Calculated properties

We ran TASK on (V_O + H) near the interface of monolayer WSe2 with an overlying amorphous Al2O3 film (1.7 Å into the amorphous Al2O3 from interface 1) (remark: one site in one model; shallow levels aren't counted) and found that its charge state stable throughout the bandgap of single-layer WSe2 is 1 e.